First-principles data

When amorphous Al53Si28Li11Sr8 oxide is calculated with r2SCAN+rVV10 (remark: a learned potential made the glass), the specific heat capacity in the harmonic approximation at 100 K is 0.258 J/g·K, the specific heat capacity in the harmonic approximation at 150 K is 0.414 J/g·K, the specific heat capacity in the harmonic approximation at 200 K is 0.548 J/g·K, the specific heat capacity in the harmonic approximation at 250 K is 0.657 J/g·K, the specific heat capacity in the harmonic approximation at 300 K is 0.746 J/g·K and the specific heat capacity in the harmonic approximation at 400 K is 0.873 J/g·K.
When amorphous Co70B24Fe6 is calculated with DFT-r2SCAN (remark: a learned potential made the glass), the specific heat capacity in the harmonic approximation at 500 K is 0.496 J/g·K and the specific heat capacity in the harmonic approximation at 600 K is 0.505 J/g·K.
When amorphous Fe$_{80}$Si$_6$B$_{14}$ alloy is calculated with DFT-r2SCAN (remark: a learned potential made the glass), the specific heat capacity in the harmonic approximation at 500 K is 0.494 J/g·K and the specific heat capacity in the harmonic approximation at 600 K is 0.502 J/g·K.
When a-Al$_{0.5}$Si$_{0.5}$O$_{0.968}$N$_{0.521}$ is calculated with r2SCAN+rVV10 (remark: a learned potential made the glass), the specific heat capacity in the harmonic approximation at 100 K is 0.214 J/g·K, the specific heat capacity in the harmonic approximation at 150 K is 0.376 J/g·K, the specific heat capacity in the harmonic approximation at 200 K is 0.520 J/g·K, the specific heat capacity in the harmonic approximation at 250 K is 0.642 J/g·K, the specific heat capacity in the harmonic approximation at 300 K is 0.743 J/g·K and the specific heat capacity in the harmonic approximation at 400 K is 0.890 J/g·K.
We ran r2SCAN+rVV10 on a-(ZrO$_2$)$_{0.85}$(HfO$_2$)$_{0.15}$ (remark: a learned potential made the glass) and found that its specific heat capacity in the harmonic approximation at 500 K is 0.491 J/g·K and its specific heat capacity in the harmonic approximation at 600 K is 0.507 J/g·K.
We ran DFT-r2SCAN on amorphous Fe$_{63}$Zr$_{15}$B$_{22}$ alloy (remark: a learned potential made the glass) and found that its specific heat capacity in the harmonic approximation at 100 K is 0.222 J/g·K, its specific heat capacity in the harmonic approximation at 150 K is 0.311 J/g·K, its specific heat capacity in the harmonic approximation at 200 K is 0.364 J/g·K, its specific heat capacity in the harmonic approximation at 250 K is 0.398 J/g·K, its specific heat capacity in the harmonic approximation at 300 K is 0.420 J/g·K and its specific heat capacity in the harmonic approximation at 400 K is 0.445 J/g·K.
When a-C$_{53}$H$_{47}$ (at.%, mass density 1.947 g cm⁻³) is calculated with r2SCAN+rVV10 (remark: a learned potential made the glass; the glass is under strong stress), the specific heat capacity in the harmonic approximation at 100 K is 0.205 J/g·K, the specific heat capacity in the harmonic approximation at 150 K is 0.387 J/g·K, the specific heat capacity in the harmonic approximation at 200 K is 0.579 J/g·K, the specific heat capacity in the harmonic approximation at 250 K is 0.780 J/g·K, the specific heat capacity in the harmonic approximation at 300 K is 0.987 J/g·K and the specific heat capacity in the harmonic approximation at 400 K is 1.39 J/g·K.
We ran r2SCAN+rVV10 on amorphous In80Al13Zn7 oxide (remark: a learned potential made the glass) and found that its specific heat capacity in the harmonic approximation at 100 K is 0.171 J/g·K, its specific heat capacity in the harmonic approximation at 150 K is 0.250 J/g·K, its specific heat capacity in the harmonic approximation at 200 K is 0.312 J/g·K, its specific heat capacity in the harmonic approximation at 250 K is 0.356 J/g·K, its specific heat capacity in the harmonic approximation at 300 K is 0.388 J/g·K and its specific heat capacity in the harmonic approximation at 400 K is 0.428 J/g·K.
When amorphous Cu66Si34 is calculated with DFT-r2SCAN (remark: a learned potential made the glass; some cells are partly ordered), the specific heat capacity in the harmonic approximation at 100 K is 0.279 J/g·K, the specific heat capacity in the harmonic approximation at 150 K is 0.361 J/g·K, the specific heat capacity in the harmonic approximation at 200 K is 0.405 J/g·K, the specific heat capacity in the harmonic approximation at 250 K is 0.430 J/g·K, the specific heat capacity in the harmonic approximation at 300 K is 0.445 J/g·K and the specific heat capacity in the harmonic approximation at 400 K is 0.461 J/g·K.
When amorphous C57Si27H16 at 2.452 g/cm³ is calculated with r2SCAN+rVV10 (remark: a learned potential made the glass), the specific heat capacity in the harmonic approximation at 500 K is 1.16 J/g·K and the specific heat capacity in the harmonic approximation at 600 K is 1.27 J/g·K.
We ran r2SCAN+rVV10 on amorphous As42Ge13Se45 (remark: a learned potential made the glass) and found that its specific heat capacity in the harmonic approximation at 100 K is 0.220 J/g·K, its specific heat capacity in the harmonic approximation at 150 K is 0.267 J/g·K, its specific heat capacity in the harmonic approximation at 200 K is 0.289 J/g·K, its specific heat capacity in the harmonic approximation at 250 K is 0.302 J/g·K, its specific heat capacity in the harmonic approximation at 300 K is 0.309 J/g·K and its specific heat capacity in the harmonic approximation at 400 K is 0.316 J/g·K.
When amorphous Al58Si42 oxynitride with 50% N is calculated with r2SCAN+rVV10 (remark: a learned potential made the glass), the specific heat capacity in the harmonic approximation at 100 K is 0.198 J/g·K, the specific heat capacity in the harmonic approximation at 150 K is 0.362 J/g·K, the specific heat capacity in the harmonic approximation at 200 K is 0.511 J/g·K, the specific heat capacity in the harmonic approximation at 250 K is 0.638 J/g·K, the specific heat capacity in the harmonic approximation at 300 K is 0.742 J/g·K and the specific heat capacity in the harmonic approximation at 400 K is 0.892 J/g·K.
When amorphous Ge50Se29Te21 is calculated with r2SCAN+rVV10 (remark: a learned potential made the glass), the specific heat capacity in the harmonic approximation at 500 K is 0.286 J/g·K and the specific heat capacity in the harmonic approximation at 600 K is 0.287 J/g·K.
We ran DFT-r2SCAN on amorphous Ni$_{46}$Co$_{38}$B$_{16}$ alloy (remark: a learned potential made the glass) and found that its specific heat capacity in the harmonic approximation at 500 K is 0.463 J/g·K and its specific heat capacity in the harmonic approximation at 600 K is 0.470 J/g·K.
We ran r2SCAN+rVV10 on a-Sn$_{12}$Ge$_{22}$Te$_{66}$ (remark: a learned potential made the glass) and found that its specific heat capacity in the harmonic approximation at 100 K is 0.179 J/g·K, its specific heat capacity in the harmonic approximation at 150 K is 0.198 J/g·K, its specific heat capacity in the harmonic approximation at 200 K is 0.206 J/g·K, its specific heat capacity in the harmonic approximation at 250 K is 0.210 J/g·K, its specific heat capacity in the harmonic approximation at 300 K is 0.212 J/g·K and its specific heat capacity in the harmonic approximation at 400 K is 0.215 J/g·K.
We ran r2SCAN+rVV10 on a-(La$_2$O$_3$)$_{0.342}$(ZrO$_2$)$_{0.564}$(GeO$_2$)$_{0.094}$ (remark: a learned potential made the glass) and found that its specific heat capacity in the harmonic approximation at 100 K is 0.177 J/g·K, its specific heat capacity in the harmonic approximation at 150 K is 0.258 J/g·K, its specific heat capacity in the harmonic approximation at 200 K is 0.317 J/g·K, its specific heat capacity in the harmonic approximation at 250 K is 0.357 J/g·K, its specific heat capacity in the harmonic approximation at 300 K is 0.386 J/g·K and its specific heat capacity in the harmonic approximation at 400 K is 0.421 J/g·K.
We ran r2SCAN+rVV10 on a-Ge$_{15}$As$_{21}$Te$_{64}$ (remark: a learned potential made the glass) and found that its specific heat capacity in the harmonic approximation at 500 K is 0.228 J/g·K and its specific heat capacity in the harmonic approximation at 600 K is 0.228 J/g·K.
When amorphous B56Si44 oxide is calculated with r2SCAN+rVV10 (remark: a learned potential made the glass), the specific heat capacity in the harmonic approximation at 500 K is 1.09 J/g·K and the specific heat capacity in the harmonic approximation at 600 K is 1.17 J/g·K.
When a-Mo$_{31}$W$_{19}$Ti$_{10}$B$_{40}$ is calculated with DFT-r2SCAN (remark: a learned potential made the glass), the specific heat capacity in the harmonic approximation at 100 K is 0.129 J/g·K, the specific heat capacity in the harmonic approximation at 150 K is 0.183 J/g·K, the specific heat capacity in the harmonic approximation at 200 K is 0.220 J/g·K, the specific heat capacity in the harmonic approximation at 250 K is 0.248 J/g·K, the specific heat capacity in the harmonic approximation at 300 K is 0.268 J/g·K and the specific heat capacity in the harmonic approximation at 400 K is 0.293 J/g·K.
We ran r2SCAN+rVV10 on a-Ge$_{48}$Te$_{12}$Se$_{40}$ (remark: a learned potential made the glass) and found that its specific heat capacity in the harmonic approximation at 500 K is 0.300 J/g·K and its specific heat capacity in the harmonic approximation at 600 K is 0.302 J/g·K.
We ran DFT-r2SCAN on amorphous Fe$_{64}$Al$_{17}$B$_{19}$ alloy (remark: a learned potential made the glass) and found that its specific heat capacity in the harmonic approximation at 100 K is 0.240 J/g·K, its specific heat capacity in the harmonic approximation at 150 K is 0.354 J/g·K, its specific heat capacity in the harmonic approximation at 200 K is 0.425 J/g·K, its specific heat capacity in the harmonic approximation at 250 K is 0.470 J/g·K, its specific heat capacity in the harmonic approximation at 300 K is 0.500 J/g·K and its specific heat capacity in the harmonic approximation at 400 K is 0.534 J/g·K.
We ran DFT-r2SCAN on amorphous Co$_{35}$Fe$_{30}$Si$_{12}$P$_{23}$ alloy (remark: a learned potential made the glass) and found that its specific heat capacity in the harmonic approximation at 500 K is 0.497 J/g·K and its specific heat capacity in the harmonic approximation at 600 K is 0.504 J/g·K.
We ran r2SCAN+rVV10 on a-(Ta$_2$O$_5$)$_{0.227}$(HfO$_2$)$_{0.429}$(GeO$_2$)$_{0.27}$(WO$_3$)$_{0.074}$ (remark: a learned potential made the glass) and found that its specific heat capacity in the harmonic approximation at 500 K is 0.368 J/g·K and its specific heat capacity in the harmonic approximation at 600 K is 0.382 J/g·K.
When a-(ZrO$_2$)$_{0.63}$(SiO$_2$)$_{0.29}$(HfO$_2$)$_{0.08}$ is calculated with r2SCAN+rVV10 (remark: a learned potential made the glass), the specific heat capacity in the harmonic approximation at 100 K is 0.178 J/g·K, the specific heat capacity in the harmonic approximation at 150 K is 0.281 J/g·K, the specific heat capacity in the harmonic approximation at 200 K is 0.362 J/g·K, the specific heat capacity in the harmonic approximation at 250 K is 0.425 J/g·K, the specific heat capacity in the harmonic approximation at 300 K is 0.473 J/g·K and the specific heat capacity in the harmonic approximation at 400 K is 0.538 J/g·K.
We ran r2SCAN+rVV10 on a-Ge$_{36}$S$_{64}$ (remark: a learned potential made the glass) and found that its specific heat capacity in the harmonic approximation at 100 K is 0.272 J/g·K, its specific heat capacity in the harmonic approximation at 150 K is 0.360 J/g·K, its specific heat capacity in the harmonic approximation at 200 K is 0.417 J/g·K, its specific heat capacity in the harmonic approximation at 250 K is 0.451 J/g·K, its specific heat capacity in the harmonic approximation at 300 K is 0.473 J/g·K and its specific heat capacity in the harmonic approximation at 400 K is 0.498 J/g·K.
When a-(SiO$_2$)$_{0.667}$(B$_2$O$_3$)$_{0.3}$(K$_2$O)$_{0.033}$ is calculated with r2SCAN+rVV10 (remark: a learned potential made the glass; the cells have voids), the specific heat capacity in the harmonic approximation at 100 K is 0.308 J/g·K, the specific heat capacity in the harmonic approximation at 150 K is 0.455 J/g·K, the specific heat capacity in the harmonic approximation at 200 K is 0.582 J/g·K, the specific heat capacity in the harmonic approximation at 250 K is 0.692 J/g·K, the specific heat capacity in the harmonic approximation at 300 K is 0.787 J/g·K and the specific heat capacity in the harmonic approximation at 400 K is 0.940 J/g·K.
When a-Ge$_{15}$Te$_{35}$S$_{50}$ is calculated with r2SCAN+rVV10 (remark: a learned potential made the glass), the specific heat capacity in the harmonic approximation at 100 K is 0.218 J/g·K, the specific heat capacity in the harmonic approximation at 150 K is 0.265 J/g·K, the specific heat capacity in the harmonic approximation at 200 K is 0.293 J/g·K, the specific heat capacity in the harmonic approximation at 250 K is 0.309 J/g·K, the specific heat capacity in the harmonic approximation at 300 K is 0.320 J/g·K and the specific heat capacity in the harmonic approximation at 400 K is 0.331 J/g·K.
When amorphous Sb43Te57 is calculated with r2SCAN+rVV10 (remark: a learned potential made the glass), the specific heat capacity in the harmonic approximation at 100 K is 0.169 J/g·K, the specific heat capacity in the harmonic approximation at 150 K is 0.185 J/g·K, the specific heat capacity in the harmonic approximation at 200 K is 0.191 J/g·K, the specific heat capacity in the harmonic approximation at 250 K is 0.194 J/g·K, the specific heat capacity in the harmonic approximation at 300 K is 0.195 J/g·K and the specific heat capacity in the harmonic approximation at 400 K is 0.197 J/g·K.
When amorphous Fe79B15C6 is calculated with DFT-r2SCAN (remark: a learned potential made the glass), the specific heat capacity in the harmonic approximation at 100 K is 0.227 J/g·K, the specific heat capacity in the harmonic approximation at 150 K is 0.331 J/g·K, the specific heat capacity in the harmonic approximation at 200 K is 0.394 J/g·K, the specific heat capacity in the harmonic approximation at 250 K is 0.434 J/g·K, the specific heat capacity in the harmonic approximation at 300 K is 0.460 J/g·K and the specific heat capacity in the harmonic approximation at 400 K is 0.490 J/g·K.
When a-(SnO$_2$)$_{0.77}$(ZnO)$_{0.13}$(WO$_3$)$_{0.1}$ is calculated with r2SCAN+rVV10 (remark: a learned potential made the glass), the specific heat capacity in the harmonic approximation at 500 K is 0.439 J/g·K and the specific heat capacity in the harmonic approximation at 600 K is 0.454 J/g·K.
We ran DFT-r2SCAN on amorphous Fe$_{40}$Ni$_{40}$B$_{20}$ alloy (at.%) (remark: a learned potential made the glass) and found that its specific heat capacity in the harmonic approximation at 500 K is 0.491 J/g·K and its specific heat capacity in the harmonic approximation at 600 K is 0.499 J/g·K.
When a-As$_{24}$Sb$_7$S$_{69}$ is calculated with r2SCAN+rVV10 (remark: a learned potential made the glass), the specific heat capacity in the harmonic approximation at 500 K is 0.493 J/g·K and the specific heat capacity in the harmonic approximation at 600 K is 0.499 J/g·K.